Within r2SCAN+rVV10, ordered Ba0.25Ca0.75Se [P4/mmm] is found to have a bulk over shear modulus of 1.57, a longitudinal sound speed of 4.66 km/s, a transverse sound speed of 2.73 km/s, a mean sound speed of 3.03 km/s, a Debye temperature of 294 K and a minimum lattice thermal conductivity of 0.60 W/(m K). Within r2SCAN+rVV10, YAg3Te3 [R-3] is found to have a hole mass (in the ab plane) of 0.36 m_e and a hole mass (along c) of 0.68 m_e.